First-principles data

Calculations on a nearest-neighbor Lu_Hf–Sn_Hf pair in baddeleyite-type hafnium dioxide (charge 0, spin 1/2, about C1 symmetry, nucleus: O with 3 Hf at 2.15 to 2.21 Å and 1 O at 2.24 Å, with the most spin) with DD-PBE0 on HSE06 geometries yield an isotropic ¹⁷O hyperfine coupling a of -54.0 MHz, an axial ¹⁷O hyperfine coupling b (A∥ = a + 2b) of -90.5 MHz, a quadrupole coupling eQVzz/h of ¹⁷O of -9.30 MHz and a net spin on the atom (in its Voronoi cell) of 0.563 electrons.

Calculations on Pd on Al's site in α-Al2O3 (space group R-3c) (charge -1, spin 1, about C3 symmetry, nucleus: O with 3 Al at 1.81 to 1.95 Å and 1 Pd at 2.18 Å, 2.18 Å from the atom with the most spin, mean of 6 alike) with DD-PBE0 on HSE06 geometries yield an isotropic ¹⁷O hyperfine coupling a of -32.6 MHz, an axial ¹⁷O hyperfine coupling b (A∥ = a + 2b) of -8.77 MHz, a quadrupole coupling eQVzz/h of ¹⁷O of 2.20 MHz and a net spin on the atom (in its Voronoi cell) of 0.092 electrons.

Calculations on Ru on Zr's site in monoclinic ZrO2 (space group P21/c) (charge 0, spin 1, about C1 symmetry, nucleus: O with 1 Ru at 1.98 Å and 2 Zr at 2.07 to 2.09 Å, 1.98 Å from the atom with the most spin) with DD-PBE0 on HSE06 geometries yield an isotropic ¹⁷O hyperfine coupling a of -0.71 MHz, an axial ¹⁷O hyperfine coupling b (A∥ = a + 2b) of -3.02 MHz, a quadrupole coupling eQVzz/h of ¹⁷O of -4.66 MHz and a net spin on the atom (in its Voronoi cell) of 0.011 electrons.